DFT results

N trapped at a vacancy of Ta in Ta2AlC (P63/mmc) (N next to 3 Al and 1 Ta, including the vacancy's formation, N taken from N2 gas, removed Ta referred to the pure element) was studied in DFT-r2SCAN (remark: not checked against measurements; a site further from the vacancy may bind it more), where its solution energy (without zero-point energy) equals 2.42 eV and its solution energy (with zero-point energy) equals 2.45 eV. an extra Rh atom in amorphous Ge2As3Se5 (charge +2, Fermi level at mid-gap, mean over cells' lowest sites) was studied in DFT-r2SCAN (remark: not checked against measurements; a learned potential made the glass; the guest binds to a flaw of the glass in some cells; charge or spin leaves the guest in some cells; an electronic state is unsure; the glass settled further in some cells), where its solution energy (against bulk Rh) equals 0.72 eV and its solution energy (against a free Rh atom) equals -4.68 eV. A magnesium-for-titanium substitution in Ti2CN (I41/amd) (ordered alloy) was studied in optB86b-vdW on r²SCAN geometries (remark: not checked against measurements), where its solution energy (against bulk Mg and bulk Ti) equals 2.64 eV. Within optB86b-vdW on r²SCAN geometries, a rhenium-for-niobium substitution in NbC (Fm-3m) (Δμi ≤ 0 and vacancy E_f ≥ 0 as the only bounds on the rich limits, no limits from other compounds) (remark: not checked against measurements) is found to have a solution energy (Nb-rich, Re from bulk Re) of 1.52 eV and a solution energy (C-rich, Re from bulk Re) of 1.39 eV.